rMS-RPBEl gives RhSc2Zn(110) (space group Fm-3m) (11.5 Å film) (remark: doubtful: it includes the strain energy of another functional's geometry) a surface energy of 1.33 J m⁻².
DFT (PBEsol) predicts that CoPdRh2Sc4(10-10) (space group R-3m) (5.2 Å film) has a surface energy of 1.79 J m⁻².
optB86b-vdW predicts that AgAt(110) (space group F-43m) (11.7 Å film) (remark: doubtful: it includes the strain energy of another functional's geometry) has a surface energy of 0.17 J m⁻².
r2SCAN meta-GGA gives AuBiO2(001) (space group P21/m) (11.8 Å film) a surface energy of 0.22 J m⁻².
HISS predicts that Hf4ScZn5(101) (space group P4/mmm) (9.6 Å film) (remark: doubtful: it includes the strain energy of another functional's geometry) has a surface energy of 2.03 J m⁻².
r2SCAN meta-GGA gives Au8Sn(001) (space group I4/mmm) (4.1 Å film) a surface energy of 0.94 J m⁻².
vdW-DF-C09 gives FeRh4Si2(10-11) (space group R-3m) (6.9 Å film) (remark: doubtful: it includes the strain energy of another functional's geometry) a surface energy of 2.51 J m⁻².
SevenNet-l3i5 (machine-learned potential) predicts that AlCoLa(001) (space group P21/c) (10.1 Å film) has a surface energy of 1.11 J m⁻².
DFT (PBEsol) gives the (11-20) surface of MgCd3STe3 (space group R3m) (11.2 Å film) a surface energy of 0.27 J m⁻².
DFT (PBEsol) gives Al2Au4CuMg(10-10) (space group R-3m) (6.4 Å film) (remark: doubtful: the cells may differ in a second way, such as a distortion that only some of them made, so their differences needn't come from the stated change) a surface energy of 1.15 J m⁻².
DFT (PBEsol) gives Co3Nb2Sn(10-10) (space group P63/mmc) (8.6 Å film) a surface energy of 2.77 J m⁻².
DFT (PBEsol) predicts that Si2TaZr2(100) (space group P4/mbm) (10.2 Å film) has a surface energy of 2.80 J m⁻².